First-principles data

| Crystal | Space group | System | Theory | Remark | Surface energy per unit area [J/m²] |
|---|---|---|---|---|---|
| lanthanum copper oxide (LaCuO₃) | R-3c | (11-20) slab | r2SCAN+rVV10 | - | 1.46 |
| indium aluminum phosphide (In₂AlP₃) | I-4m2 | (116) slab | r2SCAN meta-GGA | - | 0.80 |
| BiNiO3 | P-1 | (001) surface | r2SCAN+U+rVV10 | may be polar | 1.12 |
| 2H-MnBaO₃ | P6₃/mmc | (10-10) slab | r2SCAN meta-GGA | - | 0.66 |